Simulation summary

InGaZnO4 in the amorphous state, O atom (bonded to 2 In and 1 Ga; 3.32 Å from the defect) at interstitial H (charge +1; as a hydroxyl; nearest metals In at 2.4 Å, In at 2.6 Å, Ga at 2.9 Å, In at 3.0 Å and Ga at 3.1 Å)
functional: LAK on r2SCAN geometries
remark: such values missed their lab check; a learned potential made the glass
¹⁷O quadrupolar coupling constant C_Q: 4.20 MHz